Simulation summary

K2SiTe3O12 (space group R-3m) by r2SCAN shifted to the HSE06 gap -> onset of direct absorption at 1 per μm 3.88 eV, calculated onset above band gap 1.01 eV, onset of direct absorption at 10 per μm 4.70 eV, direct absorption at 589 nm 0.00 per μm, efficiency of an ideal solar cell 0.5 μm thick by direct absorption 0.2 %
BaMgP (space group No. 129) by r2SCAN+rVV10 -> volume 30.8 Å³/atom
La3AsTe2 (space group No. 71) by r2SCAN+rVV10 -> plasma frequency 4.01 eV, rms Fermi velocity 6.36 ×10⁵ m/s, resistivity times mean free path 20.0 ×10⁻¹⁶ Ω m², lowest plasma frequency 3.43 eV, highest plasma frequency 4.49 eV, resistivity times mean free path along best axis 16.6 ×10⁻¹⁶ Ω m²
Cu3AsTe4 (space group Pmn21) by r2SCAN+rVV10 -> resistivity times mean free path along worst axis 70.8 ×10⁻¹⁶ Ω m²
CrSeS (space group No. 186) by r2SCAN+rVV10 -> mean Bader basin volume (Cr) 9.5 Å³, mean Bader basin volume (Se) 24.1 Å³, mean Bader basin volume (S) 22.3 Å³
ordered CdTe0.875Se0.125 (space group No. 216) by r2SCAN+rVV10 -> mean Bader basin volume (Cd) 24.3 Å³, mean Bader basin volume (Te) 44.2 Å³, mean Bader basin volume (Se) 36.8 Å³
AcMoO3 (space group No. 74) by hybrid DFT (HSE06) -> sizes of the largest moments within atomic spheres (Mo) 1.60 μB
Rh6In3Sn2B2 (space group No. 189) by DFT (r2SCAN) -> field gradient Vzz (Sn) 10.1 ×10²¹ V/m², field gradient's asymmetry (Sn) 0.00
Sr2Pt6Ge3 (space group No. 189) by DFT (r2SCAN) -> nearest neighbours (Pt–Ge) 2.47 Å, nearest neighbours (Sr–Pt) 3.10 Å
irarsite (IrAsS) (space group No. 198) by DFT (r2SCAN) -> mean Bader basin volume (Ir) 17.1 Å³, mean Bader basin volume (As) 15.5 Å³, mean Bader basin volume (S) 16.5 Å³
CaMnOS (space group No. 62) by DFT (r2SCAN) -> mean spins with what they induce (Mn) 5 μB
YbAuAl (space group No. 62) by DFT (r2SCAN) -> shear modulus 34.5 GPa, Young's modulus 91.4 GPa, Poisson ratio 0.32, density 10.7 g/cm³, hydrostatic bulk modulus 85.9 GPa, universal anisotropy index 0.61
Sc2MoMn (space group No. 99) by DFT (r2SCAN) -> states at the Fermi level 0.97 per eV per atom
Ca7IrN6 (space group No. 72) by DFT (r2SCAN) -> cohesive energy with spin-orbit coupling 4.35 eV/atom
Y2Co2SnSiC (space group No. 8) by DFT (r2SCAN) -> electrons per atom (filled shells, Sn 5p) 3.0, band centre from the Fermi level (filled shells, Sn 5p) -3.06 eV, electrons per atom (filled shells, Si 3p) 3.0, band centre from the Fermi level (filled shells, Si 3p) -3.25 eV, electrons per atom (filled shells, C 2p) 3.3, band centre from the Fermi level (filled shells, C 2p) -4.17 eV
Mg2SnBr6 (space group P-31m) by r2SCAN+rVV10 -> electron effective mass 0.80 m_e
Fr3VCl6·4H2O (space group Immm) by r2SCAN+U -> mean Bader charge (Fr) 0.89 e, mean Bader charge (V) 1.99 e, mean Bader charge (O) -1.26 e, mean Bader charge (H) 0.63 e, mean Bader charge (Cl) -0.78 e
SiH (space group No. 164) by r2SCAN+rVV10 -> electron effective mass 0.31 m_e
RbCuCl3 (space group P63/mmc) by r2SCAN+rVV10 -> site moments (Cu) 0.57 μB, site moments (Cl) 0.12 μB
V4Si2C (space group No. 55) by DFT (r2SCAN) -> interband ε2 (3 eV) 14, interband ε2 (5 eV) 11
Mg3MnO4 (space group I4/mmm) by r2SCAN+U -> electron effective mass 0.36 m_e
C5H7BClNO2 (space group Pc) by r2SCAN+rVV10 -> electron density of states mass 18 m_e, effective density of conduction states at 300 K 1.9e+21 per cm³, distance to the next conduction band 0.00 eV, hole mass 8.3 m_e, hole density of states mass 11 m_e, effective density of valence states at 300 K 8.8e+20 per cm³
K3Sr2NpO6 (space group C2/m) by r2SCAN shifted to the HSE06 gap -> refractive index at long wavelengths 1.77, electronic permittivity 3.14, refractive index at 589 nm 1.80, birefringence at long wavelengths 0.048, birefringence at 589 nm 0.053, Abbe number 37
Gd2Cl5 (space group No. 11), 155Gd Mössbauer spectrum by r2SCAN+rVV10 -> mean isomer shift against a source in SmPd3 0.64 mm/s